Computed values

orthorhombic Mg3LaY2Ag3 in Amm2, no. 38 | HSE06 | DOS within ~0.2 eV of E_F 0.602 states/eV per atom
monoclinic Cr5Al in C2/m, no. 12 | WC | DOS within ~0.2 eV of E_F 0.690 states/eV per atom
hexagonal FePb in P6/mmm, no. 191, uud state | optPBE-vdW | DOS within ~0.2 eV of E_F 1.224 states/eV per atom | spin polarisation near the Fermi level 7.97 % | largest local magnetic moment (spin contribution) 2.238 μ_B | energy relative to the FM-initialized state 188.5 meV per Fe atom
tetragonal CaNi2AlSi in I-4m2, no. 119, using the CaNi2AlGa cell parameters | LAK | DOS within ~0.2 eV of E_F 0.557 states/eV per atom